Simulation summary

Calculations on C replacing N in wurtzite aluminium nitride in No. 186 (in its lowest form at each charge) with DD-r²SCAN (remark: not checked against measurements) yield a lowest principal value of the elastic dipole (positive if it expands the crystal) (charge +1, Fermi level at the valence band top) of 1.2 eV, a middle principal value of the elastic dipole (positive if it expands the crystal) (charge +1, Fermi level at the valence band top) of 7.9 eV and a highest principal value of the elastic dipole (positive if it expands the crystal) (charge +1, Fermi level at the valence band top) of 9.9 eV.